First-principles data

[transition-state theory on ωB97M(2)//PBE0-D3(BJ)] gas-phase reaction B(OtBu)3 + H2S → B(OtBu)2(SH) + tBuOH (remark: not checked against measurements; the barrier from the reactants' complex may be much higher): decadic logarithm of the rate per molecule (s⁻¹) at T = 200 °C with 100 Pa of the co-reactant = -11.6, decadic logarithm of the rate per molecule (s⁻¹) at T = 300 °C with 100 Pa of the co-reactant = -9.2, decadic logarithm of the rate per molecule (s⁻¹) at T = 400 °C with 100 Pa of the co-reactant = -7.5
[transition-state theory on PBE0-D3(BJ)] gas-phase reaction AlCl3 + HF → AlFCl2 + HCl (remark: not checked against measurements; the saddle lies below the separated products; the reactants first form a complex; the barrier from the reactants' complex may be much higher; at the collision or kT/h limit): decadic logarithm of the rate per molecule (s⁻¹) at T = 200 °C with 100 Pa of the co-reactant = 7.0, decadic logarithm of the rate per molecule (s⁻¹) at T = 300 °C with 100 Pa of the co-reactant = 6.9